r2SCAN predicts that HfTaSi (hafnium tantalum silicide) (No. 46) has a magnetic moment per atom of 0.00 μ_B/atom.
r2SCAN predicts that AlBLi2S4 (No. 82) has a magnetic moment per atom of 0.00 μ_B/atom.